First-principles data

With MACE-MPA-0 (machine-learned potential), we obtain for the Cd2PbSTe2(11-20) surface in P3m1 (7.0 Å film) a surface energy per unit area of 0.17 J/m². Calculations on the Rh2Sb(1 0 0) surface in Pnma (5.7 Å film) with HSE06 (remark: doubtful: it includes the strain energy of another functional's geometry) yield a surface energy per unit area of 1.20 J/m². With PBEsol, we obtain for the PdScY(0 0 1) surface in Pnma (4.2 Å film) a surface energy per unit area of 1.11 J/m². Calculations on the AlGa3PAs3(11-20) surface in P3m1 (4.0 Å film) with HSE06 yield a surface energy per unit area of 0.54 J/m². Calculations on the Al5Pd4Mn(1 1 0) surface in P4/mmm (8.5 Å film) with PBEsol yield a surface energy per unit area of 1.48 J/m². Calculations on the Rb2HOBr(0 1 0) surface in P21/m (6.6 Å film) with r2SCAN+rVV10 yield a surface energy per unit area of 0.32 J/m². Calculations on the Pt6Ba2GeAs(11-20) surface in R-3m (10.0 Å film) with HSEsol (remark: doubtful: it includes the strain energy of another functional's geometry) yield a surface energy per unit area of 0.98 J/m². Calculations on the InCr2Cl6(11-20) surface in P-31m (6.2 Å film) with PBEsol yield a surface energy per unit area of 0.16 J/m².